Q: What does r2SCAN+rVV10 give for SrGaSb (Pnma)?
A: The quadrupole coupling size (Ga) is 23.1 MHz, the highest NQR line (Ga) is 12.2 MHz, the field gradient Vzz (Sb) is 28.8 ×10²¹ V/m², the field gradient's asymmetry (Sb) is 0.29, the quadrupole coupling size (Sb) is 378 MHz and the highest NQR line (Sb) is 112 MHz.

Q: What does r²SCAN give for ordered CaPt2In0.5Al1.5 (No. 115)?
A: The quadrupole coupling size (In) is 7.27 MHz and the highest NQR line (In) is 1.21 MHz.

Task: estimate the r²SCAN result for La4MgZn2 (No. 166).
Answer: quadrupole coupling size (Zn) 2.24 MHz and highest NQR line (Zn) 0.671 MHz

Task: estimate the r²SCAN result for Sc6RuPd (I4/mmm).
Answer: quadrupole coupling size (Pd) 45.8 MHz and highest NQR line (Pd) 13.7 MHz

Q: What does r²SCAN give for Mg2ZrIn3 (No. 65)?
A: The quadrupole coupling size (Zr) is 9.66 MHz and the highest NQR line (Zr) is 2.72 MHz.

Task: estimate the r2SCAN+rVV10 result for C16H14N4OS (No. 2).
Answer: quadrupole coupling size (S) 36.7 MHz and highest NQR line (S) 20.9 MHz

Task: estimate the r²SCAN result for Sr2CuGa7 (No. 115).
Answer: quadrupole coupling size (Cu) 11.4 MHz and highest NQR line (Cu) 5.69 MHz

Task: estimate the r²SCAN result for Zr3CuAu2Al3 (P-62m).
Answer: quadrupole coupling size (Cu) 1.66 MHz, highest NQR line (Cu) 0.829 MHz, field gradient Vzz (Al) -1.06 ×10²¹ V/m², field gradient's asymmetry (Al) 0.43, quadrupole coupling size (Al) 3.75 MHz and highest NQR line (Al) 1.09 MHz